Computed values

formula	symmetry	system	theory	result
BeB4C2N2	Pnma	-	HSE06 hybrid DFT	calculated electronic band gap 1.24 eV
Ti2BC	C2/m	(112) slab	r2SCAN meta-GGA	electron work function 4.11 eV
CaRuInGe2	Pnma	-	r2SCAN meta-GGA	magnetic moment per atom 0.00 Bohr magnetons per atom
Cu2PSe4F	P21212	-	r2SCAN+rVV10	volume 21.4 A^3/atom
Cu3CdO4	Pm-3n	-	r2SCAN+U	largest atom-resolved magnetic moment 0.60 Bohr magnetons; magnetization 0.00 T; min(E_non-FM) − E_FM -70 meV per magnetic atom
bromine(I) fluoride (BrF)	P212121	-	diffusion Monte Carlo on cohesion (with LDA's fixed nodes)	cohesive energy E_coh from diffusion quantum Monte Carlo 1.53 eV atom⁻¹
InGaS3	Cc	-	r2SCAN+rVV10	magnetic moment per atom 0.00 Bohr magnetons per atom
LiHgPb2	P4/mmm	-	r2SCAN meta-GGA	theoretical density 10.41 g/cm3; energy above the convex hull of competing phases 44 meV per atom; atomization energy per atom 2.06 eV atom⁻¹; total density of states (TDOS) at E_F 0.39 per eV per atom
Heusler compound Ru2CrSi	-	j: 0.45, double counting: fixed, bands: pbesol, kelvin: 600	PBEsol+DMFT at 600 K with J = 0.45 eV and a fixed double counting, paramagnetic	paramagnetic DMFT band gap 0.0 eV; largest dynamically screened local magnetic moment along a single axis in the paramagnetic phase (DMFT) 1.95 Bohr magnetons; largest unscreened (instantaneous) local moment along one axis within DMFT 2.47 Bohr magnetons
LiTa6O6	P4/mmm	-	r2SCAN meta-GGA	heat of formation -1.98 eV atom⁻¹
Rb4PtC2I2	C2/m	-	r2SCAN+rVV10	shear modulus G 9 GPa; Young's modulus 22 GPa
ScCrTaO7	C2	-	r2SCAN+rVV10	volume 13.6 A^3/atom